r2SCAN run on K2GeO2S [C2/m, #12] finished: average QTAIM atomic volume of K = 21.3 Å³, average QTAIM atomic volume of Ge = 10.1 Å³, average QTAIM atomic volume of O = 19.5 Å³, average QTAIM atomic volume of S = 37.3 Å³